r²SCAN predicts that Sc4CoNi2Pd (R-3m) (remark: metallic, and in good metals electrons carry most of the heat) has a bulk-to-shear modulus ratio of 2.12, a P-wave velocity VP of 5.53 km s⁻¹, a transverse wave speed cT of 2.97 km s⁻¹, a mean sound speed of 3.32 km s⁻¹, a Debye temp. of 390 K and a lower limit of lattice thermal conductivity of 1.0 W/(m·K). r²SCAN predicts that CuLaZn₁₁ (C2/m) has a shear modulus of 54.1 GPa, a Young's modulus E of 136 GPa, a Poisson's ratio of 0.25, a ρ of 7.61 g cm⁻³, a B of 91.5 GPa and an A^U of 0.26. r²SCAN+rVV10 gives ordered SeI₀.₅Br₀.₅ (C2/c) a hull distance of 84 meV atom⁻¹, a cohesive energy of 2.05 eV atom⁻¹, a ρ of 4.18 g cm⁻³ and a SOC-corrected formation energy of 0.032 eV atom⁻¹. r²SCAN gives Ag₁₂Pd₅Sr₂ (R-3m) an imaginary dielectric function ε2 (interband only) at 3 eV of 8.3 and an imaginary dielectric function ε2 (interband only) at 5 eV of 3.5. r²SCAN gives Cu₃SiSr₃ (C2/m) a partial DOS of Sr 4d states at EF per eV and Sr atom of 0.52, a partial DOS of Cu 3d states at EF per eV and Cu atom of 0.072 and a partial DOS of Si 3p states at EF per eV and Si atom of 0.44. r²SCAN gives AmO₈RbW₂ (C2/c) a calculated band gap of 0.8 eV. r²SCAN+rVV10 gives Cl₈OPRe (Pnma) a mean Bader effective charge QB of Re of 2.07 e, a mean Bader effective charge QB of P of 3.25 e, a mean Bader effective charge QB of O of -1.44 e and a mean Bader effective charge QB of Cl of -0.49 e. r²SCAN predicts that AgAu₃In (P2₁/m) has a reflectivity at 450 nm of 63 %, a reflectivity at 550 nm of 76 %, a reflectivity at 633 nm of 82 % and a reflectivity at 650 nm of 83 %. r²SCAN+rVV10 gives C₇H₆N₂S₂ (P2₁/c) a mean atomic volume of 11 Å³/atom. r²SCAN gives Au₄CuTa (P4/mmm) a formation energy per atom of -0.1 eV atom⁻¹. r²SCAN gives Ag₂AuCa₆N (P2₁/c) a per-atom electron population of the occupied Ag(4d) states of 9.9, a centre of gravity of the occupied Ag 4d states with respect to the Fermi energy of -4.96 eV, a per-atom electron population of the occupied Au(5d) states of 9.9, a centre of gravity of the occupied Au 5d states with respect to the Fermi energy of -4.86 eV, a per-atom electron population of the occupied N(2p) states of 4.9 and a centre of gravity of the occupied N 2p states with respect to the Fermi energy of -2.51 eV. r²SCAN+U gives K2CoWO2(PO4)2 (P41212) a modulus of the cobalt nuclear quadrupole coupling e²Qq/h of 96.3 MHz, a maximum cobalt nuclear quadrupole resonance (NQR) frequency of 20.6 MHz, a principal component of the electric field gradient at the tungsten site of 23.8 ×10²¹ V/m², an electric field gradient asymmetry η at the tungsten nucleus of 0.72, a principal component of the electric field gradient at the phosphorus site of 3.25 ×10²¹ V/m² and an electric field gradient asymmetry η at the phosphorus nucleus of 0.83.